Calculated properties

Crystal	Symmetry	Case	Theory	Result
NbRhIrIn	I-4m2	-	r2SCAN	mean atoms-in-molecules (AIM) basin volume for Nb 12.9 Å^3; mean atoms-in-molecules (AIM) basin volume for Rh 17.1 Å^3; mean atoms-in-molecules (AIM) basin volume for Ir 20.1 Å^3; mean atoms-in-molecules (AIM) basin volume for In 14.5 Å^3
KTmCl₄	C2/c	-	r2SCAN+rVV10	hole effective mass along [100] 1.1 mₑ
Ba₂PtSnO₆	R3̄m	Sn-119 Mossbauer data	r2SCAN	Sn isomer shift relative to CaSnO₃ or SnO₂ 0.21 mm/s; QS(Sn) 0.02 mm/s; tin electric field gradient (Vzz) -0.24 ×10²¹ V/m²; Sn-site field-gradient asymmetry parameter 0.00
Y₄AsS₃	I4/mmm	-	r2SCAN	ρ × λ (worst axis) 15.3 ×10⁻¹⁶ Ω m²
PdGaRhO₆	P4₂nm	-	r2SCAN	ΔE to next VB (same spin) 0.00 eV
Ra2TeF2	I4/mmm	-	r2SCAN+rVV10	ΔE_hull 0.0 meV atom⁻¹; cohesive energy per atom 4.82 eV atom⁻¹; density ρ 7.17 g/cm^3; spin-orbit-corrected formation energy per atom -3.289 eV atom⁻¹
Zr₃Ni₂RhZn₃	P6̄2m	-	r2SCAN	Bader partial charge averaged over Zr sites 1.54 e; Bader partial charge averaged over Ni sites -1.29 e; Bader partial charge averaged over Rh sites -1.08 e; Bader partial charge averaged over Zn sites -0.31 e
MgAg₂Ga₂	I4/mmm	-	r2SCAN	free-carrier plasma frequency 7.53 eV; rms band velocity at the Fermi level 11.0 ×10⁵ m/s; electrical resistivity times electron MFP 9.96 ×10⁻¹⁶ Ω m²; smallest intraband plasma frequency 5.84 eV; ωp,max 8.24 eV; product of resistivity and electron mean free path along the most favourable axis 8.51 ×10⁻¹⁶ Ω m²